| Compound | Space group | expt. | Functional | Remark | Result |
|---|---|---|---|---|---|
| CsRu3O6 | P21/m | - | DFT-r2SCAN | the magnetic order is undecided | largest atomic moment 1.04 μB; magnetisation 0.00 T; size of the spin polarisation at Fermi level 0.00 %; lead of parallel spins over the best other order -2 meV per magnetic atom |
| PbCu<sub>16</sub>Si<sub>7</sub>O<sub>24</sub> | Pm | - | B3LYP | - | largest atomic moment 0.54 μB; magnetisation 0.00 T; lead of parallel spins over the best other order -4 meV per magnetic atom |
| LiTiSi | P63/mmc | - | DFT-r2SCAN | - | largest atomic moment 0.55 μB; magnetisation 0.00 T; size of the spin polarisation at Fermi level 0.00 %; lead of parallel spins over the best other order -21 meV per magnetic atom |
| thallium strontium manganese oxide (Tl<sub>2</sub>Sr<sub>3</sub>Mn<sub>4</sub>O<sub>12</sub>) | C2/m | - | DFT-r2SCAN | - | largest atomic moment 2.40 μB; magnetisation 0.00 T; lead of parallel spins over the best other order -135 meV per magnetic atom |
| iron germanide (FeGe) | P4/mmm | FeGe (B20, P213): saturation moment per atom = 0.5 μB (bulk, field-saturated helimagnet); FeGe (hexagonal, P6/mmm): ordered moment = 1.7 μB (for Fe, neutron diffraction) | DFT-r2SCAN | - | largest atomic moment 1.93 μB; magnetisation 0.00 T; size of the spin polarisation at Fermi level 0.00 % |
| calcium nickel oxide (CaNiO<sub>3</sub>) | Pnma | - | r2SCAN+U | - | largest atomic moment 0.81 μB; magnetisation 0.00 T; size of the spin polarisation at Fermi level 100 %; lead of parallel spins over the best other order 55 meV per magnetic atom |
| Na3W10Si16 | I4/mmm | - | r2SCAN+rVV10 | the magnetic order is undecided | largest atomic moment 0.28 μB; magnetisation 0.03 T; size of the spin polarisation at Fermi level 11 %; lead of parallel spins over the best other order 0.0 meV per magnetic atom |
| intermetallic LaCo<sub>2</sub> | P6/mmm | - | DFT-r2SCAN | - | largest atomic moment 1.71 μB; magnetisation 0.00 T; size of the spin polarisation at Fermi level 0.00 %; lead of parallel spins over the best other order -58 meV per magnetic atom |
| intermetallic Mg<sub>2</sub>Ni<sub>3</sub>Pt | R-3m | - | DFT-r2SCAN | the magnetic order is undecided | largest atomic moment 0.46 μB; magnetisation 0.15 T; size of the spin polarisation at Fermi level 49 %; lead of parallel spins over the best other order 2 meV per magnetic atom |
| intermetallic Ti<sub>2</sub>FeNi | Fm-3m | - | DFT-r2SCAN | - | largest atomic moment 1.59 μB; magnetisation 0.23 T; size of the spin polarisation at Fermi level 22 %; lead of parallel spins over the best other order 15.1 meV per magnetic atom |
| MnAl<sub>2</sub>O<sub>4</sub> spinel | - | ordered moment = 3.7 μB (spinel, for Mn, neutron diffraction) | r2SCAN+U+rVV10 | - | largest atomic moment 4.00 μB; magnetisation 0.00 T; lead of parallel spins over the best other order -30 meV per magnetic atom |
| intermetallic Co<sub>7</sub>Zn<sub>2</sub> | C2/m | - | DFT-r2SCAN | - | largest atomic moment 1.91 μB; magnetisation 1.42 T; size of the spin polarisation at Fermi level 67 %; lead of parallel spins over the best other order 49 meV per magnetic atom |
| intermetallic CeNiIn<sub>2</sub> | Cmcm | - | DFT-r2SCAN | - | largest atomic moment 1.03 μB; magnetisation 0.16 T; size of the spin polarisation at Fermi level 0.00 %; lead of parallel spins over the best other order 4 meV per magnetic atom |
| Ca3LaFe8As8 | P222 | - | DFT-r2SCAN | - | largest atomic moment 2.85 μB; magnetisation 0.00 T; size of the spin polarisation at Fermi level 0.00 %; lead of parallel spins over the best other order -115 meV per magnetic atom |
| Lu7MgW4O24 | P1 | - | r2SCAN+U | the magnetic order is undecided | largest atomic moment 0.54 μB; magnetisation 0.03 T; lead of parallel spins over the best other order 0.0 meV per magnetic atom |
| Gd3MgHO5 | Cmc21 | - | DFT-r2SCAN | the magnetic order is undecided | largest atomic moment 6.87 μB; magnetisation 0.57 T; lead of parallel spins over the best other order -4 meV per magnetic atom |
| Li<sub>47</sub>TcO<sub>23</sub>N | Pm | - | PBE0 | the magnetic order is undecided | largest atomic moment 2.48 μB; magnetisation 0.10 T |
| KMn2Fe8GaAs4 | P2/m | - | DFT-r2SCAN | - | largest atomic moment 3.31 μB; magnetisation 1.33 T; size of the spin polarisation at Fermi level 35 %; lead of parallel spins over the best other order 14.9 meV per magnetic atom |
| Y<sub>7</sub>TcSi<sub>8</sub>O<sub>28</sub> | P1 | - | DFT-r2SCAN | the magnetic order is undecided | largest atomic moment 2.45 μB; magnetisation 0.08 T; lead of parallel spins over the best other order -1 meV per magnetic atom |
| tantalum niobium sulfide (TaNbS<sub>3</sub>) | P6<sub>3</sub>22 | - | DFT-r2SCAN | - | largest atomic moment 1.12 μB; magnetisation 0.00 T; lead of parallel spins over the best other order -18 meV per magnetic atom |
| gadolinium gallium hafnium nitride (Gd<sub>2</sub>GaHf<sub>3</sub>N<sub>3</sub>) | Cmcm | - | DFT-r2SCAN | - | largest atomic moment 6.95 μB; magnetisation 0.00 T; size of the spin polarisation at Fermi level 0.00 %; lead of parallel spins over the best other order -16 meV per magnetic atom |
| europium silicide (Eu<sub>2</sub>Si) | Pnma | - | DFT-r2SCAN | - | largest atomic moment 6.86 μB; magnetisation 1.88 T; size of the spin polarisation at Fermi level 100 %; lead of parallel spins over the best other order 21 meV per magnetic atom |
| intermetallic Mn<sub>4</sub>Fe<sub>10</sub>Hg<sub>3</sub> | P-4m2 | - | DFT-r2SCAN | - | largest atomic moment 3.75 μB; magnetisation 0.00 T; size of the spin polarisation at Fermi level 0.00 %; lead of parallel spins over the best other order -39 meV per magnetic atom |
| barium iridium oxide (Ba<sub>4</sub>Ir<sub>9</sub>O<sub>27</sub>) | P-3m1 | - | DFT-r2SCAN | the magnetic order is undecided | largest atomic moment 0.41 μB; magnetisation 0.02 T; size of the spin polarisation at Fermi level 74 %; lead of parallel spins over the best other order -7 meV per magnetic atom |